Compound	Symmetry	System	Method	Remark	Result
sapphire (Al₂O₃)	-	Ca(Al)-Hf(Al) pair, lowest-energy configuration for each charge state	HSE06	the supercell may bias an open shell's anisotropy; not checked against measurements	(0/-1) charge transition level above the VBM at -1.5% hydrostatic volume change 7.212 eV; (0/-1) charge transition level above the VBM at +1.5% hydrostatic volume change 7.105 eV; (0/-1) charge transition level above the VBM at -2% biaxial strain in the (001) plane 7.303 eV; (0/-1) charge transition level above the VBM at +2% biaxial strain in the (001) plane 6.782 eV; defect level E(0/-1) − E_v in the most stable orientation, uniaxially stressed along [100] to -1% strain 7.181 eV; defect level E(0/-1) − E_v in the most stable orientation, uniaxially stressed along [100] to +1% strain 7.091 eV
monoclinic ZrO₂	-	N(O)-Ta(Zr) pair, lowest-energy configuration for each charge state	HSE06	the supercell may bias an open shell's anisotropy; its two charges lie on unlike sites or axes; not checked against measurements	(0/-1) charge transition level above the VBM at -1.5% hydrostatic volume change 5.032 eV; (0/-1) charge transition level above the VBM at +1.5% hydrostatic volume change 4.938 eV; (0/-1) charge transition level above the VBM at -2% biaxial strain in the (001) plane 5.145 eV; (0/-1) charge transition level above the VBM at +2% biaxial strain in the (001) plane 4.861 eV; defect level E(0/-1) − E_v, uniaxially stressed along [100] to -1% strain 5.024 eV; defect level E(0/-1) − E_v, uniaxially stressed along [100] to +1% strain 4.928 eV
ZrSiO4	I41/amd	N on O's site next to P on Si's site, in its lowest form at each charge	HSE06	the supercell may bias an open shell's anisotropy; not checked against measurements	(+1/0) charge transition level above the VBM at -1.5% hydrostatic volume change 1.666 eV; (+1/0) charge transition level above the VBM at +1.5% hydrostatic volume change 1.707 eV; (+1/0) charge transition level above the VBM at -2% biaxial strain in the (001) plane 1.649 eV; (+1/0) charge transition level above the VBM at +2% biaxial strain in the (001) plane 1.697 eV; defect level E(+1/0) − E_v in the most stable orientation, uniaxially stressed along [100] to -1% strain 1.689 eV; defect level E(+1/0) − E_v in the most stable orientation, uniaxially stressed along [100] to +1% strain 1.701 eV
beta-Si3N4	P63/m	C on N's site next to Si on N's site, in its lowest form at each charge	HSE06	the pair may not be bound; its two charges lie on unlike sites or axes; not checked against measurements	(0/-2) charge transition level above the VBM at -1.5% hydrostatic volume change 4.508 eV; (0/-2) charge transition level above the VBM at +1.5% hydrostatic volume change 4.575 eV; (0/-2) charge transition level above the VBM at -2% biaxial strain in the (001) plane 4.107 eV; (0/-2) charge transition level above the VBM at +2% biaxial strain in the (001) plane 4.973 eV; defect level E(0/-2) − E_v in the most stable orientation, uniaxially stressed along [100] to -1% strain 4.369 eV; defect level E(0/-2) − E_v in the most stable orientation, uniaxially stressed along [100] to +1% strain 4.527 eV